Calculated properties

GLLB-SC run on trigonal Pb2CdI6 in P-31m, #162 finished: directionally averaged hole effective mass (harmonic mean) = 0.721 m_0
HSE06 run on orthorhombic gallium orthovanadate in Cmcm, #63, in the unit cell of AlVO4 (remark: doubtful) finished: directionally averaged hole effective mass (harmonic mean) = 1.343 m_0
LDA run on monoclinic In2Se5 in Cc, #9, uniaxial strain ∥ [100]: -3% finished: directionally averaged hole effective mass (harmonic mean) = 1.017 m_0
rVV10 run on monoclinic C13H10N4Te5 in C2, #5, under biaxial strain of -0.75% in the (010) plane finished: directionally averaged hole effective mass (harmonic mean) = 1.170 m_0, strain energy = 0.186 meV/atom, mean biaxial stress (tension positive) = -0.285 GPa
PBEsol run on tetragonal Ni5Pd in P4/mmm, #123 (remark: without LO-TO splitting) finished: maximum zone-center phonon frequency (no LO-TO splitting) = 289 cm^-1
PBEsol+DMFT run on cubic MoCu3Te4 in P-43m, #215 finished: largest lasting magnetic moment of any d shell in the paramagnetic regime = 0.467 μB, max. d-shell μ_inst = 1.863 μB, m*/m_band = 1.171
rev-vdW-DF2 run on monoclinic SbNSe in P21/c, #14, under biaxial strain of +1% in the (001) plane finished: average volume per atom = 31 Å³/atom
HSE06 run on Hg2TlAlCl4 in Cm (remark: doubtful: the k-points may have missed a band edge, or a crossing of bands) finished: effective mass of electrons = 0.62 m_0
PBEsol run on hexagonal VSn in P6/mmm, #191, under biaxial strain of +1% in the (10-10) plane finished: average volume per atom = 20 Å³/atom
MS2 run on SrPb2Te3 in P-3m1 finished: directionally averaged hole effective mass (harmonic mean) = 0.255 m_0
LDA run on hexagonal HfSSe in P63mc, #186, uniaxial strain ∥ [1-100]: +1.5% finished: average volume per atom = 23 Å³/atom
PBEsol run on tetragonal YCu2Si2 in I4/mmm, #139, at 16 GPa finished: average volume per atom = 14 Å³/atom
HSE12s+SOC run on orthorhombic CaAu5Si2 in Immm, #71, uniaxial strain ∥ [010]: +1% finished: calculated band gap = 0.0 eV
PBEsol run on monoclinic Fe10Si in C2/m, #12, spin-paired calculation (remark: doubtful: the cells may differ in a second way, such as a distortion that only some of them made, so their differences needn't come from the stated change) finished: average volume per atom = 10 Å³/atom
MS1 run on tetragonal V2ReAl in P42/mmc, #131 finished: reflectance (589 nm) = 58.30 %, 589 nm refractive index = 4.275, optical extinction coefficient at a wavelength of 589 nm = 3.631, 193 nm refractive index = 1.192, optical extinction coefficient at a wavelength of 193 nm = 2.134
PBEsol run on monoclinic Ba3In2P4 in C2/c, #15 finished: effective mass of electrons = 0.37 m_0
HSE06 run on rhombohedral CsRhS2 in R3m, #160 finished: Debye temperature (elastic) = 308.7 K
HSE06 run on theta-Al2Cu in I4/mcm, #140, uniaxial strain ∥ [100]: -0.75% finished: calculated band gap = 0.0 eV [experimental value: unstrained Al2Cu (Al2Cu type, I4/mcm): band gap = 0 eV (a metal, no gap)]
PBEsol run on tetragonal MnCo2Tl3 in P4/mmm, #123 finished: formation energy per atom = 0.6 eV atom⁻¹
PBEsol run on tetragonal ordered Cd0.25Zn0.75Te in I-42m, #121 finished: bulk modulus B_0 = 48 GPa
rVV10 run on monoclinic ZrTiVTe6 in Cm, #8 (remark: not the ground state) finished: total magnetic moment per atom = 0.2 μB/atom
vdW-DF-cx run on Cu2Al3 in P-3m1, +1.6% uniaxial strain along [1-100] finished: electronic density of states near the Fermi level (within about 0.2 eV) = 0.289 states/eV per atom, strain energy = 1.172 meV/atom, uniaxial stress (+ tensile, − compressive) = 1.416 GPa
r²SCAN+SOC run on trigonal ordered Si1.5Sn0.5C in P3m1, #156, at 12 GPa finished: electronic density of states near the Fermi level (within about 0.4 eV) = 0.131 states/eV per atom
PBEsol run on trigonal Ni2Ag2In5Bi in P3m1, #156, at 1.5 GPa finished: electronic density of states near the Fermi level (within about 0.2 eV) = 0.464 states/eV per atom